formula & case & functional & combined contribution of all bismuth atoms to the net spin magnetisation [electrons] & combined contribution of all nitrogen atoms to the net spin magnetisation [electrons] & combined contribution of all silicon atoms to the net spin magnetisation [electrons] \\
\hline
β-silicon nitride & Bi$_{\mathrm{Si}}$ center, net charge -2, electron spin 1/2, roughly Cs local symmetry & PBEsol on HSE06 geometries & 0.45 & 0.43 & 0.11 \\